Calculations on HfSe<sub>4</sub>Zr (space group #12) (-2% uniaxial strain along [100]) with PBE+D3(BJ) yield a maximum distance from Se to its first-shell neighbors of 2.684 angstrom and a mean strain normal to the load axis of 0.423 %.